Calculated properties

a free-standing (101) film of 2 cation layers cut from rutile (P42/mnm) TiO2 (bare) was studied in HSE06 on r²SCAN+rVV10 geometries (remark: not checked against measurements; these methods wrongly put other TiO2 phases below rutile), where its energy relative to the bulk rutile (P42/mnm) phase equals 755.5 meV per cation.